Q: What does r²SCAN+rVV10 give for MnNiCl6 [P-31m]?
A: The lattice parameter a is 6.024 Å and the c is 5.755 Å.

Q: What does r2SCAN give for rhombohedral KNa<sub>2</sub>Cu<sub>3</sub>P<sub>2</sub> [R-3m]?
A: The lattice parameter a is 5.266 Å and the c is 19.44 Å.

Q: What does r2SCAN give for a Ge-on-Si substitution (Ge<sub>Si</sub>) in cubic Cu<sub>7</sub>Si [Fm-3m] (substituted fraction x = 1/4)?
A: The lattice parameter a is 7.185 Å, the average distance from the dopant site to its 12 nearest neighbors is 2.572 Å and the change in average atomic volume is 0.776 %.

Task: estimate the PBEsol result for monoclinic Pb<sub>5</sub>HgTe<sub>6</sub> [C2/m].
Answer: lattice parameter a 7.802 Å, unit cell dimension b 13.51 Å and c 7.830 Å

Q: What does r2SCAN give for monoclinic LuScTa<sub>2</sub>O<sub>8</sub> [P2]?
A: The lattice parameter a is 4.919 Å, the unit cell dimension b is 5.714 Å, the c is 5.180 Å, the ρ is 8.103 g cm⁻³, the mean distance to the closest neighbouring atom is 1.966 Å and the β (conventional cell) is 92.49 degrees.

Task: estimate the r2SCAN result for an Au-on-Pd substitution (Au<sub>Pd</sub>) in orthorhombic Cs<sub>2</sub>PdTe<sub>2</sub> [Pbam] (substituted fraction x = 1/8).
Answer: lattice parameter a 7.034 Å, unit cell dimension b 13.46 Å, c 4.102 Å, average distance from the dopant site to its 4 nearest neighbors 2.787 Å and change in average atomic volume 0.844 %

Q: What does r2SCAN give for triclinic Mg<sub>9</sub>LaRh<sub>3</sub> [P-1]?
A: The lattice parameter a is 5.655 Å, the unit cell dimension b is 7.252 Å and the c is 7.386 Å.

Task: estimate the r2SCAN result for a Si-on-P substitution (Si<sub>P</sub>) in a sheet of RhPCl<sub>2</sub> (substituted fraction x = 1/9).
Answer: lattice parameter a 3.476 Å, z<sub>max</sub> − z<sub>min</sub> of the atomic positions 4.915 Å, average distance from the dopant site to its 4 nearest neighbors 2.258 Å and areal strain based on area per atom -0.417 %

Task: estimate the PBEsol result for P substituting for S in NpOS [P4/nmm] (1 in 8).
Answer: lattice parameter a 3.735 Å, c 6.606 Å, average distance from the dopant site to its 13 nearest neighbors 3.015 Å and change in average atomic volume -0.274 %

Task: estimate the HSE06 result for tetragonal Zn<sub>2</sub>SnSe<sub>4</sub> [I-42m].
Answer: lattice parameter a 5.729 Å and c 11.20 Å

Q: What does r2SCAN give for orthorhombic Cu<sub>2</sub>ZnO<sub>3</sub> [Pmmn]?
A: The lattice parameter a is 3.940 Å, the unit cell dimension b is 9.477 Å, the c is 3.265 Å, the ρ is 6.550 g cm⁻³, the mean distance to the closest neighbouring atom is 1.935 Å and the shortest interatomic contact is 1.902 Å.

Task: estimate the r2SCAN result for rhombohedral Sr<sub>2</sub>Ca<sub>2</sub>Zn<sub>3</sub> [R-3m].
Answer: lattice parameter a 5.258 Å and c 26.87 Å